optB88-vdW//rev-vdW-DF2 gives Si(CH3)2/Ru(0001) (remark: the same calculation in rev-vdW-DF2 missed its lab check) a formation energy w.r.t. CH4(g) + SiH4(g) + H2(g) of -0.92 eV.
HSE06 ΔSCF on r2SCAN+rVV10 geometries gives a C atom (bonded to H, C and 2 Co) of intact adsorbed dicobalt hexacarbonyl tert-butylacetylene on bare, unpassivated amorphous InGaZnO4 (θ = 0.86 nm⁻²) (remark: its lab check passed, but had no case like this; one small patch, and a learned potential made the glass) a C 1s binding energy (referenced to the vacuum level of the adsorbate-free surface, calibrated to one measured line) of 290.00 eV.
DFT (LDA) predicts that rutile TiO2 with 1 Al for Ti and 1 Ta for Ti in 8 formula units (lowest arrangement found, (110) film clamped to the lattice of RuO2, space group Cm) (remark: not checked against measurements; for one orientation of the dopants) has a deformation energy vs. the unstressed lattice of 86.2 meV per formula unit, an average in-plane stress (tensile positive) of 6.0 GPa, an in-plane film strain due to the basal lattice mismatch (positive if tensile) of -2.65 % and an in-plane epitaxial strain applied through c (positive for tension) of 5.07 %.
DFT (r2SCAN) gives a Ta interstitial in wurtzite aluminium nitride (remark: the spin is unsure; a lower state may be missing) an unpaired electron number in the q = +5 state of 0.0, an unpaired electron number in the q = +3 state of 2, an unpaired electron number in the q = 0 state of 1, an unpaired electron number in the q = -1 state of 0.0, a m_loc(Ta), q = +3, PAW-sphere projection of 1.12 Bohr magnetons and a m_loc(Ta), q = 0, PAW-sphere projection of 0.46 Bohr magnetons.
r2SCAN+rVV10 gives Zr(NMe2)4 adsorbed on α-quartz SiO2(0001) with 9.7 geminal silanols per nm² (associative (non-dissociative) adsorption at 0.70 nm⁻²) (remark: at best metastable, as a reacted form is lower in r2SCAN+rVV10) a Q_Bader(adsorbate), net of 0.03 e and a change in vacuum level on adsorption of -0.06 eV.
CCSD(T)//ωB97X-D3(BJ) gives gaseous GaH3(C2H4) (name: (ethylene)trihydridogallium) (remark: not checked against measurements) an ionisation energy (vertical) of 10.54 eV, an adiabatic ionization energy (rearranged cation) of 8.08 eV, an adiabatic electron affinity (EA_a) of 0.49 eV and a vertical electron detachment energy of the anion of 1.79 eV.
DFT (r2SCAN) predicts that an O atom (bonded to 2 In and 2 Zn; 3.20 Å from the defect) at interstitial H (charge +1; as a hydroxyl; nearest metals Ga at 2.4 Å, Zn at 2.5 Å, In at 2.5 Å, Zn at 2.7 Å and In at 2.7 Å) in a-InGaZnO (In:Ga:Zn = 4:2:3) (remark: such values missed their lab check; a learned potential made the glass) has a NQCC C_Q for ¹⁷O of 2.22 MHz and an asymmetry parameter of the nuclear quadrupole interaction of 0.33.
DFT (r2SCAN) gives an In atom (bonded to 6 O; to 5 O without the defect; 2.57 Å from the defect) at interstitial H (charge +1; as a hydroxyl; nearest metals Zn at 2.4 Å, In at 2.6 Å, Zn at 2.6 Å, Ga at 2.7 Å and In at 2.8 Å) in a-InGaZnO (In:Ga:Zn = 2:1:1) (remark: such values missed their lab check, which had only other elements; a learned potential made the glass; includes a lasting rearrangement of the glass; the sign means little, as η is near 1) a ¹¹⁵In quadrupolar coupling constant C_Q of 150 MHz and an asymmetry parameter of the nuclear quadrupole interaction of 0.94.
hybrid DFT (HSE06) gives Ti on Ga's site next to interstitial O in β-Ga2O3 (C2/m) (in its lowest form at each charge) (remark: not checked against measurements) a ΔE_f (q = +1, E_F = E_VBM) at a hydrostatic volume change ΔV/V_0 = -1.5% of 136 meV, a ΔE_f (q = +1, E_F = E_VBM) at a hydrostatic volume change ΔV/V_0 = +1.5% of -134 meV, an E_form(ε_biax = -2%) − E_form(ε_biax = 0), (001) plane, q = +1, E_F = E_V of 226 meV, a change in defect formation energy at -1% strain under uniaxial stress along [100], charge state +1, Fermi level at the VBM of 3 meV and a change in defect formation energy at +1% strain under uniaxial stress along [100], charge state +1, Fermi level at the VBM of -5 meV.
HSE06 on r2SCAN+rVV10 geometries predicts that Ruddlesden-Popper Sr2TiO4 ((001) film at -1% biaxial strain, space group I4/mmm) (remark: not checked against measurements) has a calculated E_g of 3.62 eV.
ωB97M-V//ωB97X-D3(BJ) gives the gas-phase dissociative electron attachment e⁻ + HfCpCl → HfCp + Cl⁻ (remark: not checked against measurements; a ground state's spin is unsure; spin-contaminated) a thermochemical onset at 0 K of 1.92 eV.
optB88-vdW//rev-vdW-DF2 gives the reaction Al(CH3CH(CH2)CH3)Cl* → Al(CH3CH(CH2)CH3)* + Cl* on Al-terminated θ-CuAl2(001) (remark: this method puts whole depositions too far uphill) an energy change of the surface reaction, each species adsorbed on its own of 0.36 eV.
scalar-relativistic Hartree-Fock predicts that the Ti–Os pair (neutral atoms, isolated) (lowest electronic state found, head-on collision, vs. center-of-mass energy) (remark: not checked against measurements) has a distance of closest approach at 300 eV of 0.845 Å, a distance of closest approach at 1000 eV of 0.630 Å and a distance of closest approach at 3000 eV of 0.450 Å.
r2SCAN+rVV10 predicts that a C atom (in C6H7; bonded to 3 C, and to Si of the surface) of reacted Pt(MeCp)Me3 (split into C8H13Pt (on Si) and CH3 (on Si)) on clean Si(100)-p(2×2) with buckled dimers (θ = 0.85 nm⁻²) (remark: other products may be lower) has a minimum bond distance r_min(C–C) of 1.48 Å, a maximum bond distance r_max(C–C) of 1.53 Å, a C–Si bond length to the surface of 1.98 Å and a Δz above the uppermost heavy atom of the adsorbate-free surface of 1.6 Å.
scalar-relativistic r2SCAN gives the Co–In pair (neutral atoms, isolated) (lowest-energy electronic state found) an energy of the next electron configuration found above the lowest at 1.5 Å separation of 0.10 eV, an energy of the next electron configuration found above the lowest at 1.6 Å separation of 0.57 eV, an energy of the next electron configuration found above the lowest at 1.8 Å separation of 0.58 eV, an energy of the next electron configuration found above the lowest at 2 Å separation of 0.21 eV and an energy of the next electron configuration found above the lowest at 2.2 Å separation of 0.25 eV.
HSE06-D3(BJ)//r2SCAN+rVV10 gives the reaction Hf(HCOO)2* + 2 F* → Hf vacancy + HfF2(HCOO)2(g) at a top Hf atom (originally bonded to 5 F and 1 O) on non-crystalline HfO2 with 6.7 F atoms per square nanometre (A = 1.19 nm² per surface cell) (remark: not checked against measurements; one patch of a glass that a learned potential made; the surface is metastable, as it has a lower form) a desorption energy (E_des) of the etch product of 5.15 eV.